Calculated properties

elemental silicon (Si), arsenic at an interstitial site (As_i), total magnetization (μB): 0 for q = +1, 1 for q = 0 by r2SCAN (remark: one vibration describes it poorly; such values missed their lab check) -> Huang–Rhys factor S for relaxation in charge state +1 from the geometry of charge state 0 19, effective phonon energy at charge +1, +1/0 configuration coordinate 13 meV, Huang–Rhys factor S for relaxation in charge state 0 from the geometry of charge state +1 22, effective phonon energy at charge 0, +1/0 configuration coordinate 13 meV, photoluminescence linewidth at 0 K for recombination of a conduction-band electron with the defect in charge state +1 0.07 eV
alpha-quartz silicon(IV) oxide (P3_221, no. 154), copper at an interstitial site (Cu_i), total magnetization (μB): 0 for q = +1, 1 for q = 0 by DD-r2SCAN (remark: one charge is never the lowest (negative U); one vibration describes it poorly; such values missed their lab check) -> Huang–Rhys factor S for relaxation in charge state +1 from the geometry of charge state 0 150, effective phonon energy at charge +1, +1/0 configuration coordinate 20 meV, effective phonon energy at charge 0, +1/0 configuration coordinate 18 meV, FWHM at 0 K of the luminescence from hole capture by a centre of charge 0 0.65 eV